Simulation summary

With PBEsol on HSE06 geometries, we obtain for a vacancy–magnesium defect pair (V_C–Mg_C) in diamond (C) (-1 charge state, S = 3/2, approximate C2h symmetry) (remark: the ground state is unsure; not a gapped ground state in this method) a total net spin on carbon atoms of 2.87 electrons and a total net spin on magnesium atoms of 0.13 electrons.
With DD-PBE0 on HSE06 geometries, we obtain for the carbon self-interstitial adjacent to a vanadium dopant on a silicon site in 4H-SiC (polytype 4H, quasicubic (k) Si lattice site, defect charge +2, total spin 1/2, point group ≈ Cs) a total net spin on carbon atoms of 0.47 electrons, a total net spin on silicon atoms of 0.16 electrons and a total net spin on vanadium atoms of 0.37 electrons.